First-principles data

Calculations on the (100) surface plane of ordered OsGe0.25Si0.75 (space group P2_1) with DFT-r2SCAN (remark: on (100), next to Os) yield an E_ads(dissociated CH4, adjacent fragments, r2SCAN) of -0.13 eV.

Calculations on the (111) surface plane of Ni6IrSb (space group Fm-3m) with DFT-r2SCAN (remark: on the Ni3Ir side of (111), C next to Ir, H to Ir and Ni) yield an E_ads(dissociated CH4, adjacent fragments, r2SCAN) of -0.13 eV.

Calculations on the (111) surface plane of CeCu4Ag (space group F-43m) with DFT-r2SCAN (remark: on the Cu side of (111), nearest to Ce and Cu) yield an E_ads(dissociated CH4, adjacent fragments, r2SCAN) of 0.41 eV.

Calculations on the (100) surface plane of PdSe (space group P4_2/mbc) with DFT-r2SCAN (remark: on (100), next to Pd) yield an E_ads(dissociated CH4, adjacent fragments, r2SCAN) of 0.91 eV.